Calculated properties

Crystal, Case, Method, Remark, Adsorption energy before reaction (negative if bound) [eV], Reaction energy from separated reactants to separated products [eV], "E(adsorbed products) − E(separated reactants), before desorption [eV]", E_des of the gaseous product [eV]
H-passivated Si(001)-(2×1) with rebonded SB step edges, "reaction Si2H6(g) + H* → SiH3* + SiH4(g) (exchange with a surface group; the molecule's Si atom gives one of its own H atoms to the leaving group, and takes the surface's) at a surface Si atom that is rebonded to a step, 4.73 nm² cell", r²SCAN+rVV10, not checked against measurements, -0.37, -0.28, -0.49, 0.21